| Formula | System | Functional | Remark | Electron transfer into layer 2 from the underlying layer 1 [×10¹² cm⁻²] | Electron transfer into layer 3 from the underlying layer 2 [×10¹² cm⁻²] |
|---|---|---|---|---|---|
| WS$_2$/MoS$_2$/MoS$_2$ heterotrilayer (top to bottom) with stacking order AbA CaC AbA | stacking sequence read from the bottom up, capital letters denote anions, lattice-matched by strain | r²SCAN+rVV10 | not checked against measurements | -1.80 | 0.79 |
| a stack of MoSe2, MoSe2 and WSe2 (bottom to top) in AbA CaC AbA stacking | sites lettered from the bottom, anions in capitals, strained to a common lattice | r²SCAN+rVV10 | not checked against measurements | -1.59 | 0.47 |